First-principles data

[PBEsol on HSE06 geometries] corundum (Al₂O₃), rhenium replacing aluminum (Re(Al)), charge -1, spin 1/2, about C1 symmetry, nucleus: Al with 6 O at 1.81 to 1.99 Å, 3.51 Å from the atom with the most spin (remark: the isotropic part lacks core polarization): a_iso(²⁷Al) = 7.59 MHz, ²⁷Al anisotropic hyperfine constant b (A∥ = a + 2b) = 0.81 MHz
[r²SCAN on HSE06 geometries] wurtzite AlN, cadmium replacing aluminum (Cd(Al)), charge +1, spin 1, about C1 symmetry, nucleus: Al with 4 N at 1.88 to 1.90 Å, 1.9 Å from the atom with the most spin, mean of 2 alike (remark: the isotropic part lacks core polarization): a_iso(²⁷Al) = -9.19 MHz, ²⁷Al anisotropic hyperfine constant b (A∥ = a + 2b) = 0.36 MHz